At the PBEsol level, AlIn₂N₅Sc₂ (R3m, no. 160) (under biaxial strain of +1.2% in the (0001) plane) shows a theoretical bandgap of 1.01 eV.
At the LAK level, a 2D sheet of Br₅ClGeHg shows a theoretical bandgap of 2.10 eV.
According to PBE, a 2D sheet of ordered GeS₀.₅Se₀.₅ (strained +2.4% along both in-plane axes) has a theoretical bandgap of 1.52 eV.
At the GLLB-SC level, AlB₄GaN₆ (Pm, no. 6) (under biaxial strain of -3% in the (001) plane) shows a theoretical bandgap of 4.22 eV.
At the r2SCAN level, HfZr2Ti3N6 (Cm) (+3% biaxial strain in the (001) plane) shows a theoretical bandgap of 0.00 eV.
According to PBEsol, N₃Sc₂Y (Immm, no. 71) (ε = +1% along [100], all other strain components zero) has a theoretical bandgap of 0.00 eV.
At the HSE06@PBE level, Al3PN2 (Cmc21) (-4.5% uniaxial strain along [001]) shows a theoretical bandgap of 2.91 eV.
At the r2SCAN level, BeP₂SSc₂ (P-6m2, no. 187) (P = 3 GPa) shows a theoretical bandgap of 0.55 eV.
At the PBE level, CuLu₃S₃Te₂ (P-62m, no. 189) shows a theoretical bandgap of 1.55 eV.
Measurements on N5P3 (amorphous) find an optical gap of 5.1 eV (film, approximate value). According to HSE06@PBE, γ-N₅P₃ (Imm2, no. 44) (under biaxial strain of -2.4% in the (001) plane) has a theoretical bandgap of 4.10 eV.
According to PBE, F₃Fe₂O (Cmcm, no. 63) (under biaxial strain of +0.5% in the (001) plane) (remark: not the ground state) has a theoretical bandgap of 0.00 eV.
According to HSE06, I₃K₆N (Fm-3m, no. 225) has a theoretical bandgap of 0.63 eV.
At the PBEsol level, Nb₂O₁₀Zr₃ (C2/m, no. 12) (under uniaxial strain of -0.8% in the [100] direction) shows a theoretical bandgap of 0.00 eV.
According to PBEsol, In5AlP3As3 (P3m1) (+3.6% shear strain between [11-20] and [1-100]) has a theoretical bandgap of 0.18 eV.
According to r2SCAN, a 2D sheet of CdH₄MgO₄ (strained +4% along both in-plane axes) has a theoretical bandgap of 3.26 eV.
According to RPBE, Cu3Au-type Ir₃Zr has a theoretical bandgap of 0.00 eV.